Computed values

According to rev-vdW-DF2, CH3CH(CH3)N adsorbed on the Al-terminated NiAl(100) surface has a d_min(N–Al), adsorbate N to surface Al of 1.86 Å, a d(C–C) in the adsorbate of 1.53 Å and a d_C–N of the adsorbed species of 1.45 Å.